1. ZrLu<sub>2</sub>N<sub>3</sub> in No. 164: mBEEF formation energy -1.9 eV per atom
2. SnHfScN in No. 164: r²SCAN formation energy -1.3 eV per atom
3. CsClF<sub>2</sub> in No. 58: r²SCAN formation energy -1.8 eV per atom
4. C<sub>3</sub>GeSi<sub>10</sub> in No. 160: HSE (remark: doubtful: it includes the strain energy of another functional's geometry) formation energy 0.4 eV per atom
5. SrCaPt2Ga4 in Amm2: WC (remark: doubtful: it includes the strain energy of another functional's geometry) formation energy -0.8 eV per atom
6. WSrCd<sub>2</sub>O<sub>6</sub> in No. 12: rev-vdW-DF2 (remark: doubtful: it includes the strain energy of another functional's geometry) formation energy -2.0 eV per atom
7. CuLaAs in No. 194: DFT-LDA formation energy -1.0 eV per atom
8. IrCuK<sub>2</sub>H<sub>6</sub> in No. 164: rev-vdW-DF2 formation energy -0.3 eV per atom
9. Ba2PdCu in Amm2: DFT-LDA formation energy -0.3 eV per atom
10. MgAgBi in P4/nmm: WC formation energy -0.2 eV per atom
11. AlAg<sub>2</sub> in No. 8: r²SCAN formation energy 0.0 eV per atom
12. TaTl<sub>2</sub>AgO<sub>4</sub> in No. 8: r²SCAN formation energy -1.6 eV per atom
13. AlIn<sub>6</sub>As<sub>6</sub>P in No. 160: PET-MAD-S 1.6 (machine-learned potential) formation energy -0.4 eV per atom
14. Lu<sub>3</sub>C in No. 71: DFT-LDA formation energy -0.2 eV per atom
15. CaBi2SnO6 in R3: DFT-LDA formation energy -2.0 eV per atom
16. MgBaSrPAs in No. 36: GGA-PBEsol formation energy -1.0 eV per atom
17. BaAuPb3 in I4mm: MS0 formation energy -0.5 eV per atom
18. Y4Ti4Pb3Ge in I4mm: GGA-PBEsol formation energy -0.5 eV per atom
19. Al<sub>2</sub>RhNi in No. 160: HSE formation energy -0.3 eV per atom
20. AuAgMgGeS<sub>4</sub> in No. 82: GGA-PBEsol formation energy -0.5 eV per atom
21. K4SnPbSe2Te2 in #6: r2SCAN+D3(BJ) (remark: doubtful: it includes the strain energy of another functional's geometry) formation energy -1.0 eV per atom
22. Sn<sub>2</sub>Be<sub>2</sub>PAs<sub>3</sub> in No. 5: optB88-vdW (remark: doubtful: it includes the strain energy of another functional's geometry) formation energy -0.2 eV per atom
23. VAg3Cu2 in P4/mmm: PET-MAD-S 1.6 (machine-learned potential) (remark: not the ground state) formation energy 0.2 eV per atom
24. Hg<sub>4</sub>S<sub>2</sub>SeTe in No. 160: DFT-LDA formation energy -0.2 eV per atom
25. Au8SnSi in P-42m: DFT-LDA formation energy 0.1 eV per atom
26. GaNiAuBa in No. 160: HSE formation energy -0.3 eV per atom
27. Sn<sub>7</sub>S<sub>2</sub>SeTe<sub>4</sub> in No. 160: DFT-LDA formation energy -0.3 eV per atom
28. Sn<sub>2</sub>GeSi in No. 160: r²SCAN formation energy 0.1 eV per atom
29. Sn<sub>6</sub>SiGe<sub>3</sub> in No. 160: PET-OMAD-S (machine-learned potential) formation energy 0.1 eV per atom
30. PbCdSTe in No. 25: PET-OMAD-S (machine-learned potential) formation energy -0.4 eV per atom
31. Au<sub>4</sub>PdSr in No. 216: WC formation energy -0.4 eV per atom
32. MgLa2 in I4/mmm: HSE (remark: doubtful: it includes the strain energy of another functional's geometry) formation energy -0.1 eV per atom